Computed values

formula, symmetry, case, theory, remark, result
ZrTaCN, "R3m, #160", on the lattice of TaNbCN, PBEsol, -, mean nearest-neighbour distance 2.187 Å; average distance from the Zr site to its 6 nearest neighbors 2.249 Å
TiV2, Fd-3m, -, LDA, -, volume 14.0 Å^3/atom
intermetallic NbTa5IrPt, "Pmm2, #25", -1% biaxial strain in the (100) plane, r2SCAN, -, a 5.194 Å; b 5.114 Å; lattice parameter c 5.085 Å; density 17.02 g/cm^3; mean nearest-neighbour distance 2.627 Å; shortest bond length from Ta to its first coordination sphere 2.533 Å
TiNbCo4Al2, Pmm2, -, RPBE, doubtful: it includes the strain energy of another functional's geometry, E_f -0.21 eV atom⁻¹
Ga5P2As2Sb, "I-4m2, #119", -, GFN1-xTB (tight binding), without LO-TO splitting, highest optical phonon frequency at Γ 319 cm⁻¹
LaCu2, P6/mmm, -, PBEsol, -, density of electronic states g(E) within roughly 0.2 eV on either side of the Fermi level 0.607 states/eV per atom; average band velocity magnitude at EF 5.447 10⁵ m/s
CoNi3SiGe3, Pm, -, r2SCAN, -, density of electronic states g(E) within roughly 0.2 eV on either side of the Fermi level 0.304 states/eV per atom
hafnium(IV) sulfide, -, 2D sheet, HSE06, -, computed bandgap 2.00 eV